First-principles data

At the r²SCAN+rVV10 level, Ca4Se3S in Pm-3m, No. 221 shows a shallow-donor binding energy in the hydrogenic effective-mass approximation of 66.2 meV, an orbit radius of a donor electron in the hydrogenic model of 9.8 Å and a total (electronic + ionic) dielectric constant ε0 for screening of a point charge of 11.1. According to r²SCAN+rVV10, ZnTl2Te2 in Ibam, No. 72 has a shallow-donor binding energy in the hydrogenic effective-mass approximation of 7.3 meV, an orbit radius of a donor electron in the hydrogenic model of 39.0 Å and a total (electronic + ionic) dielectric constant ε0 for screening of a point charge of 25.0. At the r2SCAN meta-GGA level, Ba5Zn2B4O12F2 in C2/c, No. 15 shows a shallow-donor binding energy in the hydrogenic effective-mass approximation of 129.43 meV, an orbit radius of a donor electron in the hydrogenic model of 5.9 Å and a total (electronic + ionic) dielectric constant ε0 for screening of a point charge of 10.5. According to r²SCAN+rVV10, SnZrTl2S4 in C2/c, No. 15 has a shallow-donor binding energy in the hydrogenic effective-mass approximation of 3.2 meV, an orbit radius of a donor electron in the hydrogenic model of 54.7 Å and a total (electronic + ionic) dielectric constant ε0 for screening of a point charge of 41.6. According to r2SCAN meta-GGA, CaSrSi in Pnma, No. 62 has a shallow-donor binding energy in the hydrogenic effective-mass approximation of 8.5 meV, an orbit radius of a donor electron in the hydrogenic model of 33.3 Å and a total (electronic + ionic) dielectric constant ε0 for screening of a point charge of 24.5. At the r²SCAN+rVV10 level, AlZn2CuTe4 in I-42m, No. 121 shows a shallow-donor binding energy in the hydrogenic effective-mass approximation of 16.9 meV, an orbit radius of a donor electron in the hydrogenic model of 41.4 Å and a total (electronic + ionic) dielectric constant ε0 for screening of a point charge of 10.3. According to r2SCAN meta-GGA, GaSiCN in P3m1, No. 156 has a shallow-donor binding energy in the hydrogenic effective-mass approximation of 43.8 meV, an orbit radius of a donor electron in the hydrogenic model of 16.5 Å and a total (electronic + ionic) dielectric constant ε0 for screening of a point charge of 9.9. At the r2SCAN meta-GGA level, InZn3HgLiS6 in P1, No. 1 shows a shallow-donor binding energy in the hydrogenic effective-mass approximation of 36.3 meV, an orbit radius of a donor electron in the hydrogenic model of 20.9 Å and a total (electronic + ionic) dielectric constant ε0 for screening of a point charge of 9.5. At the r2SCAN meta-GGA level, Ga3Sc2La3O12 garnet shows a shallow-donor binding energy in the hydrogenic effective-mass approximation of 40.71 meV, an orbit radius of a donor electron in the hydrogenic model of 11.7 Å and a total (electronic + ionic) dielectric constant ε0 for screening of a point charge of 15.0. According to r²SCAN+rVV10, Sc8ZnMg3Se16 in P-4m2, No. 115 has a shallow-donor binding energy in the hydrogenic effective-mass approximation of 30.6 meV, an orbit radius of a donor electron in the hydrogenic model of 15.8 Å and a total (electronic + ionic) dielectric constant ε0 for screening of a point charge of 14.8. At the r²SCAN+rVV10 level, ScYSe3 in Fddd, No. 70 shows a shallow-donor binding energy in the hydrogenic effective-mass approximation of 20.8 meV, an orbit radius of a donor electron in the hydrogenic model of 16.9 Å and a total (electronic + ionic) dielectric constant ε0 for screening of a point charge of 20.0. At the r²SCAN+rVV10 level, Cd4SiS4Cl4 in F-43m, No. 216 shows a shallow-donor binding energy in the hydrogenic effective-mass approximation of 30.6 meV, an orbit radius of a donor electron in the hydrogenic model of 22.3 Å and a total (electronic + ionic) dielectric constant ε0 for screening of a point charge of 10.5. According to r²SCAN+rVV10, Ga2Al2GeSb2Te in C2 has a shallow-donor binding energy in the hydrogenic effective-mass approximation of 12.4 meV, an orbit radius of a donor electron in the hydrogenic model of 41.6 Å and a total (electronic + ionic) dielectric constant ε0 for screening of a point charge of 13.8. According to r²SCAN+rVV10, Mg8Se2S5Cl2 in Immm, No. 71 has a shallow-donor binding energy in the hydrogenic effective-mass approximation of 48.9 meV, an orbit radius of a donor electron in the hydrogenic model of 11.6 Å and a total (electronic + ionic) dielectric constant ε0 for screening of a point charge of 12.6. At the r2SCAN meta-GGA level, Ga3ZnHgAs3Se2 in Cc, No. 9 shows a shallow-donor binding energy in the hydrogenic effective-mass approximation of 4.3 meV, an orbit radius of a donor electron in the hydrogenic model of 122.5 Å and a total (electronic + ionic) dielectric constant ε0 for screening of a point charge of 13.8. At the r2SCAN meta-GGA level, ZnAg2GeS4 in Pc, No. 7 shows a shallow-donor binding energy in the hydrogenic effective-mass approximation of 34.2 meV, an orbit radius of a donor electron in the hydrogenic model of 23.4 Å and a total (electronic + ionic) dielectric constant ε0 for screening of a point charge of 9.0. According to r2SCAN meta-GGA, Zr5O4N4 in F-43m, No. 216 has a shallow-donor binding energy in the hydrogenic effective-mass approximation of 11.0 meV, an orbit radius of a donor electron in the hydrogenic model of 20.3 Å and a total (electronic + ionic) dielectric constant ε0 for screening of a point charge of 32.0. At the r2SCAN meta-GGA level, Ga5InCu2As4S4 in P-4m2, No. 115 shows a shallow-donor binding energy in the hydrogenic effective-mass approximation of 6.3 meV, an orbit radius of a donor electron in the hydrogenic model of 88.9 Å and a total (electronic + ionic) dielectric constant ε0 for screening of a point charge of 12.8. At the r2SCAN meta-GGA level, AlLi3Sb2 in I-42d, No. 122 shows a shallow-donor binding energy in the hydrogenic effective-mass approximation of 26.5 meV, an orbit radius of a donor electron in the hydrogenic model of 20.4 Å and a total (electronic + ionic) dielectric constant ε0 for screening of a point charge of 13.2. According to r2SCAN meta-GGA, Hg2Ag2SiSeS4 in P21, No. 4 has a shallow-donor binding energy in the hydrogenic effective-mass approximation of 10.5 meV, an orbit radius of a donor electron in the hydrogenic model of 45.8 Å and a total (electronic + ionic) dielectric constant ε0 for screening of a point charge of 15.0. At the r2SCAN meta-GGA level, Ag2Hg2SiSe2S3 in C2 shows a shallow-donor binding energy in the hydrogenic effective-mass approximation of 6.1 meV, an orbit radius of a donor electron in the hydrogenic model of 64.0 Å and a total (electronic + ionic) dielectric constant ε0 for screening of a point charge of 18.5. According to r2SCAN meta-GGA, Sr2OF2 in P-3m1, No. 164 has a shallow-donor binding energy in the hydrogenic effective-mass approximation of 99.23 meV, an orbit radius of a donor electron in the hydrogenic model of 7.4 Å and a total (electronic + ionic) dielectric constant ε0 for screening of a point charge of 10.4. According to DFT (PBEsol), CaGeN2 in I-42d, No. 122 has a shallow-donor binding energy in the hydrogenic effective-mass approximation of 21.8 meV, an orbit radius of a donor electron in the hydrogenic model of 21.9 Å and a total (electronic + ionic) dielectric constant ε0 for screening of a point charge of 15.1. At the r²SCAN+rVV10 level, HgMgTe2 in P-4m2, No. 115 shows a shallow-donor binding energy in the hydrogenic effective-mass approximation of 8.5 meV, an orbit radius of a donor electron in the hydrogenic model of 63.3 Å and a total (electronic + ionic) dielectric constant ε0 for screening of a point charge of 13.4. At the r²SCAN+rVV10 level, SrSnSe2 in R-3m shows a shallow-donor binding energy in the hydrogenic effective-mass approximation of 2.3 meV, an orbit radius of a donor electron in the hydrogenic model of 71.7 Å and a total (electronic + ionic) dielectric constant ε0 for screening of a point charge of 46.4. At the r2SCAN meta-GGA level, ZnCdSeS in P2221, No. 17 shows a shallow-donor binding energy in the hydrogenic effective-mass approximation of 22.8 meV, an orbit radius of a donor electron in the hydrogenic model of 33.2 Å and a total (electronic + ionic) dielectric constant ε0 for screening of a point charge of 9.5. At the r²SCAN+rVV10 level, AlNaSe2 in I4/mcm, No. 140 shows a shallow-donor binding energy in the hydrogenic effective-mass approximation of 26.46 meV, an orbit radius of a donor electron in the hydrogenic model of 23.7 Å and a total (electronic + ionic) dielectric constant ε0 for screening of a point charge of 11.5. At the r2SCAN meta-GGA level, AlGaSe3 in Cm, No. 8 shows a shallow-donor binding energy in the hydrogenic effective-mass approximation of 40.5 meV, an orbit radius of a donor electron in the hydrogenic model of 19.9 Å and a total (electronic + ionic) dielectric constant ε0 for screening of a point charge of 9.0. At the DFT (PBEsol) level, Ca12Si3O20H4 in P4/n, No. 85 shows a shallow-donor binding energy in the hydrogenic effective-mass approximation of 36.16 meV, an orbit radius of a donor electron in the hydrogenic model of 11.7 Å and a total (electronic + ionic) dielectric constant ε0 for screening of a point charge of 17.1. At the r²SCAN+rVV10 level, Ga2TlKS4 in C2/c, No. 15 shows a shallow-donor binding energy in the hydrogenic effective-mass approximation of 18.9 meV, an orbit radius of a donor electron in the hydrogenic model of 21.7 Å and a total (electronic + ionic) dielectric constant ε0 for screening of a point charge of 18.4. At the r²SCAN+rVV10 level, HgBe3Se4 in I-42m shows a shallow-donor binding energy in the hydrogenic effective-mass approximation of 37.0 meV, an orbit radius of a donor electron in the hydrogenic model of 18.8 Å and a total (electronic + ionic) dielectric constant ε0 for screening of a point charge of 10.2. At the r2SCAN meta-GGA level, Na3Zn2SbO6 in C2/m shows a shallow-donor binding energy in the hydrogenic effective-mass approximation of 61.86 meV, an orbit radius of a donor electron in the hydrogenic model of 11.5 Å and a total (electronic + ionic) dielectric constant ε0 for screening of a point charge of 10.1.